1. Ba4Mg4As3PO2 (Amm2): DFT (LDA) calculated band gap 0.35 eV
2. Ru3NiAl6 (Amm2), neutral Ru monovacancy (V_Ru) (next to 9 Al, 1 Ni and 4 Ru), 30-atom supercell, referenced to the pure elements: PET-MAD-S 1.6 (machine-learned potential) E_f 1.88 eV
3. Co3PtCu8Al2 (Pm): MACE-MPA-0 (machine-learned potential) average volume per atom 12.5 A^3/atom
4. 1T-titanium(IV) sulfide (P-3m1), Ti-site Si (Si_Ti), 1 out of 9: HSE06+D3(BJ) substitutional energy 2.93 eV